single Co atom on free-standing graphene with a six-atom vacancy (one ring removed) whose 6 edge atoms are each terminated by one H, where the adatom comes to rest by r²SCAN+rVV10 -> Bader partial charge of cobalt 0.44 e, local magnetic moment on the Co atom from Hirshfeld partitioning 2.66 μ_B, net magnetic moment (spin) 3 μ_B, shortest Co–C distance d_min 2.12 Å
gas-phase reaction TiCp(OMe)3 → TiCp(OMe)2 + OMe by a collision-limit estimate on PBE0-D3(BJ) (remark: not checked against measurements) -> upper bound on log10(k∞/s⁻¹) at 200 °C -17.0, upper bound on log10(k∞/s⁻¹) at 300 °C -10.7, upper bound on log10(k∞/s⁻¹) at 400 °C -6.3
isolated neutral Mg–Re diatomic system, most stable electronic state found within the spin-unrestricted approach by scalar-relativistic r²SCAN -> N↑ − N↓ at 0.6 Å separation 3, N↑ − N↓ at 0.7 Å separation 3, N↑ − N↓ at 0.8 Å separation 3, N↑ − N↓ at 0.9 Å separation 3, N↑ − N↓ at 1 Å separation 1, N↑ − N↓ at 1.1 Å separation 1
molybdenum thermal ALD on the Mo(110) surface by alternating MoOCl₄ and B₂H₆ pulses, doses: 10 Pa for 2 s then 100 Pa for 10 s, with 5 s purges by a mean-field microkinetic model on RPBE//rev-vdW-DF2 (worse than guessing on published processes) (remark: this model missed its lab check; saturation is unsure, as dense layers rebuild the surface; no growth of Mo, with solid B6O favoured; that may be false, as this functional puts deposition too far uphill) -> net Mo GPC at 300 °C 0.00 atoms/nm²